- CH2N(a) → CH2(a) + N(a) on the Ni(111) facet: rev-vdW-DF2 (remark: not checked against measurements) ΔEr (each adsorbed species calculated separately) 0.33 eV